Simulation summary

CuAsO4 (I-4), neutral H interstitial, 24-atom cell
functional: PBEsol+DMFT
largest local d moment surviving at long times in the paramagnet: 0.808 Bohr magnetons
maximum instantaneous local moment of a d shell: 0.916 Bohr magnetons

(100) Co1 Cu2 Pt1 surface (I-4m2), 5.5 Å film
functional: PBEsol+DMFT
calculated electronic band gap: 0.00 eV

Hf5 In1 (P-62m)
functional: PBEsol
calculated electronic band gap: 0.00 eV

BiTeSe4 (P2/m), sheet, 1 layer
functional: LDA
formation energy: 0.05 eV/atom

Al3 Nb2 Pt1 (R-3m)
functional: HSE06
mean atomic volume: 15.5 Å^3/atom

(11-20) Al1 C2 Nb4 P1 surface (P-6m2), 6.4 Å film
functional: LDA
remark: doubtful: it includes the strain energy of another functional's geometry
E<sub>surf</sub>: 2.97 J/m^2

(10-10) Al4 Fe7 Ga1 surface (P-3m1), 7.0 Å film
functional: mBEEF
remark: doubtful: the cells may differ in a second way, such as a distortion that only some of them made, so their differences needn't come from the stated change
net magnetic moment μ: 1.36 μ_B/atom

In3 Ti4, (0001) thin film, about 12 Å thick ({0001} on the underlying hexagonal axes), with Mg for the outermost In
functional: PBEsol
mean nearest-neighbor separation: 2.819 Å
z<sub>max</sub> − z<sub>min</sub> of the atomic positions: 9.764 Å
nearest-neighbour separation between a substitutional atom and the host film: 2.961 Å

Ta2NbRu (Fm-3m), (110) surface, 9.0 Å film
functional: r²SCAN+SOC
WF: 4.55 eV

Ca4 Mg1 (P-42<sub>1</sub>c)
functional: MEAM (force field)
G<sub>VRH</sub>: 6.61 GPa
E<sub>Hill</sub>: 17.77 GPa
elastic modulus C<sub>11</sub>: 25.20 GPa
elastic modulus C<sub>12</sub>: 21.53 GPa
elastic modulus C<sub>13</sub>: 10.26 GPa
elastic modulus C<sub>33</sub>: 36.75 GPa

(11-20) Be2 Mg1 P2 surface (P-3m1), 12.7 Å film
functional: PBEsol+D3(BJ)
ionization potential (IP): 4.69 eV

Zr2Zn3 (P4/mbm)
functional: PBEsol
remark: doubtful: the cell is unstable against strain in DFT
elastic modulus C<sub>11</sub>: 103.2 GPa
elastic modulus C<sub>12</sub>: 153.3 GPa
elastic modulus C<sub>13</sub>: 90.17 GPa
elastic modulus C<sub>33</sub>: 171.3 GPa
elastic modulus C<sub>44</sub>: 93.77 GPa